Simulation summary

With DFT-LDA, we obtain for the neutral Ni vacancy (V_Ni) in Al4Ni [#139] (Al-rich limit, 45-atom supercell) (remark: doubtful: it includes the strain energy of another functional's geometry) a formation energy of 0.04 eV.
Calculations on the (10-10) surface of cesium magnesium iodide [#194] (film thickness 7.0 Å) with r2SCAN+D4 yield a CBM depth below vacuum of 1.36 eV.
Calculations on Al2Ga3P4Sb [#5] with HSE06 hybrid DFT yield a calculated VBM–CBM gap of 1.48 eV.
Calculations on the (110) surface of NiBi2 [Pa-3] (6.9 Å film) with HSE06 hybrid DFT (remark: doubtful: it includes the strain energy of another functional's geometry) yield a γ_surf of 0.47 J/m².
Calculations on a neutral Ta interstitial (Ta_i) in HfS6TaZr [#149] (27-atom host supercell, chemical potentials taken from the elemental phases) with r2SCAN+D3(BJ) yield a formation energy of -0.46 eV.
Calculations on Ta substituting for Hf (site 2 of 2) in HfAs [R3m] (1 in 14) with r2SCAN+SOC (remark: doubtful: it includes the strain energy of another functional's geometry) yield a ΔE_sub of 1.69 eV.
Calculations on the (010) surface of C4HfMoTa2 [#12] (film thickness 6.3 Å) with rMS-RPBEl yield a vacuum work function of 3.75 eV.
Calculations on the (100) surface of tetragonal Ba2CaO6Re (film thickness 5.9 Å) with r2SCAN meta-GGA yield a vacuum work function of 2.31 eV.
With r2SCAN meta-GGA, we obtain for a Te-for-S substitution (Te_S) in magnesium sulfate [#82] (site fraction 1/4) a median photon energy of the optical transitions of 12.43 eV.
With r2SCAN meta-GGA, we obtain for AuCr4GaS8 [#216] (remark: not the ground state) a maximum local spin moment of 2.892 μB.
With r2SCAN meta-GGA, we obtain for strontium scandate [#63] an a of 3.188 Å, a lattice constant b of 10.48 Å, a unit cell dimension c of 10.63 Å, a mass per unit volume of 4.520 g/cm3, an average nearest-neighbor distance ⟨d_NN⟩ of 2.152 Å and a mean separation ⟨d⟩ between oxygen and its 2 closest neighbors of 2.133 Å. Measurements on SrSc2O4 (Pnma) find a density of 4.59 g/cm³.
With r2SCAN+SOC, we obtain for the neutral Zn vacancy (V_Zn) (next to 1 Hf, 1 Ni and 12 Zn) in HfNiZn11 [#2] (cell size N_atoms = 26) a density of states within about 0.4 eV of the Fermi energy of 0.338 states/eV per atom.
Calculations on a neutral V-on-Zn antisite in V2ZnN [R-3m] (28-atom cell, from the pure elements) with WC (remark: doubtful: it includes the strain energy of another functional's geometry) yield a formation energy of 0.05 eV.
With HSE06 hybrid DFT, we obtain for AsBa2Pd6Si [#166] a calculated VBM–CBM gap of 0.00 eV.
Calculations on the (100) surface of TaTi [#129] (film thickness 14.7 Å) with EAM (force field) yield a γ_surf of 1.91 J/m².
With DFT (PBEsol), we obtain for the (11-20) surface of Cu3NiSi2Sr2 [#156] (film thickness 10.2 Å) a density of states within about 0.2 eV of the Fermi energy of 0.510 states/eV per atom.